Rh(111) (clean surface), surface Rh atom (bonded to 9 Rh, and to Al of the adsorbate; level with the adsorbate-free surface's top heavy atom; one of 3 alike) beside the adsorbed product of the step AlMe2* → AlMe* + Me* (earlier: AlMe3 monomer dissociates at its bond to Me), surface coverage 1.01 nm⁻²
functional: r2SCAN+rVV10
remark: the product may have lower forms
lower end of the Rh–Rh bond-length range: 2.62 Å
upper end of the Rh–Rh bond-length range: 2.74 Å
surface–adsorbate Rh–Al bond length: 2.44 Å